DFT results

transition-state theory on optB88-vdW//r²SCAN+rVV10 predicts that the reaction MoO2Cl2 → MoO2Cl* + Cl* at a full inhibitor layer of hexamethyldisilazane (bound by SiMe3(NHSiMe3) → SiC3H10N* + SiC3H9*; 1.3 per nm²), less one molecule per cell, on bare Mo(110) (1.54 nm² cell, gas at 10 Pa) (remark: not checked against measurements; an upper limit; with estimated vibrations) has a log10 of the reaction probability per collision (400 °C) of 0.0. PBE0-D3(BJ)//ωB97X-D3(BJ) gives the gas-phase dissociative electron attachment e⁻ + Ru(CO)4(NCMe) → Ru(CO)4⁻ + MeCN (NCMe: acetonitrile) (remark: not checked against measurements) a thermochemical threshold energy at 0 K of -1.04 eV.